compound  symmetry  case  theory  remark  result
RhAgCs₂F₆  Fm-3m, cubic  -  PBEsol+DMFT  -  largest local d moment surviving at long times in the paramagnet 0.037 Bohr magnetons; instantaneous d-shell moment (maximum over sites) 0.807 Bohr magnetons
AlGa₄Fe  I4/mcm, tetragonal  +2% uniaxial strain along [110]  PBEsol+DMFT  -  largest local d moment surviving at long times in the paramagnet 0.507 Bohr magnetons; instantaneous d-shell moment (maximum over sites) 1.729 Bohr magnetons; mass enhancement m*/m 1.422
AlPd₂Y  P6₃/mmc, hexagonal  +2% biaxial strain in the (0001) plane, other dimensions held  PBEsol+DMFT  -  largest local d moment surviving at long times in the paramagnet 0.009 Bohr magnetons; instantaneous d-shell moment (maximum over sites) 0.714 Bohr magnetons; mass enhancement m*/m 1.006
CuPd₂Pt₃  P-3m1, trigonal  -  PBEsol+DMFT  -  largest local d moment surviving at long times in the paramagnet 0.103 Bohr magnetons; instantaneous d-shell moment (maximum over sites) 0.729 Bohr magnetons; mass enhancement m*/m 1.071
TiCo7  Fm-3m  -0.75% biaxial strain in the (001) plane  PBEsol+DMFT  -  largest local d moment surviving at long times in the paramagnet 0.511 Bohr magnetons; instantaneous d-shell moment (maximum over sites) 1.616 Bohr magnetons; mass enhancement m*/m 1.772
Co₅PtMo₂  Amm2, orthorhombic  -  PBEsol+DMFT  -  largest local d moment surviving at long times in the paramagnet 0.362 Bohr magnetons; instantaneous d-shell moment (maximum over sites) 1.782 Bohr magnetons; mass enhancement m*/m 1.591
Ir₄Cu₃  I4/mmm, tetragonal  -  PBEsol+DMFT  -  largest local d moment surviving at long times in the paramagnet 0.011 Bohr magnetons; instantaneous d-shell moment (maximum over sites) 0.390 Bohr magnetons; mass enhancement m*/m 1.001
FePt5  P4/mmm  -  PBEsol+DMFT  -  largest local d moment surviving at long times in the paramagnet 2.620 Bohr magnetons; instantaneous d-shell moment (maximum over sites) 2.843 Bohr magnetons
VReS₄  R3m, rhombohedral  -  PBEsol+DMFT  -  largest local d moment surviving at long times in the paramagnet 0.401 Bohr magnetons; instantaneous d-shell moment (maximum over sites) 1.826 Bohr magnetons; mass enhancement m*/m 1.122
Ga₃Ni₂Mn  P4/mmm, tetragonal  on the lattice of MnNi2Al3  PBEsol+DMFT  -  largest local d moment surviving at long times in the paramagnet 2.773 Bohr magnetons; instantaneous d-shell moment (maximum over sites) 3.133 Bohr magnetons
titanium ditelluride (TiTe₂)  P6₃/mmc, hexagonal  -  PBEsol+DMFT  -  largest local d moment surviving at long times in the paramagnet 0.107 Bohr magnetons; instantaneous d-shell moment (maximum over sites) 1.524 Bohr magnetons; mass enhancement m*/m 1.126
β-Pt₃Nb  -  -3.6% biaxial strain in the (010) plane  PBEsol+DMFT  -  largest local d moment surviving at long times in the paramagnet 0.069 Bohr magnetons; instantaneous d-shell moment (maximum over sites) 1.705 Bohr magnetons; mass enhancement m*/m 1.045
Mn2NiMg3  P4/mmm  -  PBEsol+DMFT  -  largest local d moment surviving at long times in the paramagnet 3.365 Bohr magnetons; instantaneous d-shell moment (maximum over sites) 3.503 Bohr magnetons
corundum-type vanadium sesquioxide  -  +3% uniaxial strain along [11-20]  PBEsol+DMFT  -  largest local d moment surviving at long times in the paramagnet 1.675 Bohr magnetons; instantaneous d-shell moment (maximum over sites) 2.074 Bohr magnetons; mass enhancement m*/m 5.008
ordered TiP₀.₅Sb₀.₅  P6₃/mmc, hexagonal  -2% uniaxial strain along [11-20]  PBEsol+DMFT  -  largest local d moment surviving at long times in the paramagnet 0.072 Bohr magnetons; instantaneous d-shell moment (maximum over sites) 1.631 Bohr magnetons; mass enhancement m*/m 1.170
FeB-type titanium monoboride  -  -2.4% biaxial strain in the (010) plane  PBEsol+DMFT  -  largest local d moment surviving at long times in the paramagnet 0.083 Bohr magnetons; instantaneous d-shell moment (maximum over sites) 1.578 Bohr magnetons; mass enhancement m*/m 1.143
SnNi₅  C2/m, monoclinic  -  PBEsol+DMFT  -  largest local d moment surviving at long times in the paramagnet 0.205 Bohr magnetons; instantaneous d-shell moment (maximum over sites) 1.009 Bohr magnetons; mass enhancement m*/m 1.841
IrMnZr  Imma, orthorhombic  -0.75% biaxial strain in the (001) plane  PBEsol+DMFT  -  largest local d moment surviving at long times in the paramagnet 1.737 Bohr magnetons; instantaneous d-shell moment (maximum over sites) 2.582 Bohr magnetons; mass enhancement m*/m 2.733
AlCr₂  I4/mcm, tetragonal  -  PBEsol+DMFT  -  largest local d moment surviving at long times in the paramagnet 0.454 Bohr magnetons; instantaneous d-shell moment (maximum over sites) 2.072 Bohr magnetons; mass enhancement m*/m 1.484
In₃PtPd₂Ti₃  P-62m, hexagonal  -  PBEsol+DMFT  -  largest local d moment surviving at long times in the paramagnet 0.440 Bohr magnetons; instantaneous d-shell moment (maximum over sites) 1.686 Bohr magnetons; mass enhancement m*/m 1.489
PtFeMnTi  Pmmm, orthorhombic  -2.4% uniaxial strain along [001]  PBEsol+DMFT  -  largest local d moment surviving at long times in the paramagnet 2.961 Bohr magnetons; instantaneous d-shell moment (maximum over sites) 3.265 Bohr magnetons
FeNi2S4  C2/m  -  PBEsol+DMFT  -  largest local d moment surviving at long times in the paramagnet 0.394 Bohr magnetons; instantaneous d-shell moment (maximum over sites) 1.666 Bohr magnetons; mass enhancement m*/m 1.397
Sn₂MoHfS₈  C2/m, monoclinic  -  PBEsol+DMFT  -  largest local d moment surviving at long times in the paramagnet 1.197 Bohr magnetons; instantaneous d-shell moment (maximum over sites) 2.053 Bohr magnetons
AlCr₂YO₆  R3, rhombohedral  R3 order with 62% unlike pairs  PBEsol+DMFT  not the ground state  largest local d moment surviving at long times in the paramagnet 2.928 Bohr magnetons; instantaneous d-shell moment (maximum over sites) 3.068 Bohr magnetons